Simulation summary

InGaZnO4 (amorphous, quench rate = 3 K/ps), O atom (bonded to 2 Ga and 1 Zn at 1.80 to 2.00 Å), defect-free, quenched sample 1 | r2SCAN (remark: such values missed their lab check; a learned potential made the glass) | quadrupole coupling C_Q of ¹⁷O: 4.76 MHz | field-gradient asymmetry η: 0.62